Calculated properties

interstitial H in amorphous Ga-Zn-O with an Ga/Zn atomic ratio of 2/1, 168-atom supercell, sample 1 by DD-PBE0 (remark: a learned potential made the glass; the activation energy is too high, to judge by measurements) -> migration energy for long-range transport measured from the global-minimum site, charge state +1 1.52 eV
amorphous In-Ga-Zn oxide (In:Ga:Zn = 4:1:1), In atom (bonded to 5 O; to 6 O without the defect; 2.61 Å from the defect) at an O vacancy (charge 0; the missing O was bonded to 4 In; nearest metals In at 1.6 Å, In at 2.0 Å, In at 2.2 Å, In at 2.6 Å and Ga at 3.7 Å) by HSE06 on r2SCAN geometries (remark: such values missed their lab check, which had only other elements; a learned potential made the glass; it may ionize in a larger cell) -> ¹¹⁵In quadrupolar coupling constant C_Q -146 MHz